Calculated properties

Mg5 Ni1 Pt4 (space group P4/mmm, No. 123) by DFT-r2SCAN → field gradient Vzz (Ni) 0.11 ×10²¹ V/m², quadrupole coupling size (Ni) 0.426 MHz, highest NQR line (Ni) 0.213 MHz
Fe4 In1 Ir2 Si1 (space group P-4m2, No. 115) by DFT-r2SCAN → field gradient Vzz (Ir) 2.95 ×10²¹ V/m², field gradient's asymmetry (Ir) 0.69, quadrupole coupling size (Ir) 58.1 MHz, highest NQR line (Ir) 31.3 MHz
Pt4 Zn1 (space group I4/m, No. 87) by DFT-r2SCAN → field gradient Vzz (Pt) -4.11 ×10²¹ V/m², field gradient's asymmetry (Pt) 0.06
Ir2 Sr1 Ta1 Ti1 (space group I-4m2, No. 119) by DFT-r2SCAN → field gradient Vzz (Ir) -26.1 ×10²¹ V/m², field gradient's asymmetry (Ir) 0.25, quadrupole coupling size (Ir) 514 MHz, highest NQR line (Ir) 260 MHz
Al4 Pt1 Y1 (space group Cmcm, No. 63) by DFT-r2SCAN → field gradient Vzz (Pt) 9.20 ×10²¹ V/m², field gradient's asymmetry (Pt) 0.76
Ga1 Ir1 Nb1 Rh1 (space group I-4m2, No. 119) by DFT-r2SCAN → field gradient Vzz (Rh) -1.79 ×10²¹ V/m²
YbIrSb (space group Pnma) by DFT-r2SCAN → field gradient Vzz (Ir) 17.3 ×10²¹ V/m², field gradient's asymmetry (Ir) 0.13, quadrupole coupling size (Ir) 341 MHz, highest NQR line (Ir) 171 MHz
Au1 In1 Nb2 (space group I4/mmm, No. 139) by DFT-r2SCAN → field gradient Vzz (Au) -25.7 ×10²¹ V/m², field gradient's asymmetry (Au) 0.00
Ba1 Cu1 Pt1 Sb2 (space group P4/nmm, No. 129) by DFT-r2SCAN → field gradient Vzz (Pt) -10.1 ×10²¹ V/m², field gradient's asymmetry (Pt) 0.00
LaScIr4 (space group F-43m) by DFT-r2SCAN → field gradient Vzz (Ir) -24.2 ×10²¹ V/m², field gradient's asymmetry (Ir) 0.00, quadrupole coupling size (Ir) 478 MHz, highest NQR line (Ir) 239 MHz
Ir1 O1 Ti3 (space group I4/mcm, No. 140) by DFT-r2SCAN → field gradient Vzz (Ir) -3.89 ×10²¹ V/m², field gradient's asymmetry (Ir) 0.08, quadrupole coupling size (Ir) 76.7 MHz, highest NQR line (Ir) 38.4 MHz
Au2 Pd2 Pt1 (space group R-3m, No. 166) by DFT-r2SCAN → field gradient Vzz (Au) 3.04 ×10²¹ V/m², field gradient's asymmetry (Au) 0.00